Computed values

We ran a mean-field microkinetic model on optB88-vdW//rev-vdW-DF2 (worse than guessing on published processes) on thermal ALD of NiSi on Ni/Si-terminated NiSi(010) (axes b < a < c) from Ni(iPr-amd)2, then Si3H8 (doses: 10 Pa for 2 s then 100 Pa for 10 s, with 5 s purges, iPr-amd: N,N'-diisopropylacetamidinate) (remark: this model missed its lab check; growth from the precursor alone may be false; the precursor already loosens a ligand as it lands; the model has no sink for the precursor's carbon, so any that stays limits growth; saturation is unsure, as dense layers rebuild the surface; no growth of NiSi, with solid C favoured; that may be false, as this functional puts deposition too far uphill) and found that its net Ni growth per cycle (200 °C) is 0.00 atoms/nm² and its net Si growth per cycle (200 °C) is 0.00 atoms/nm².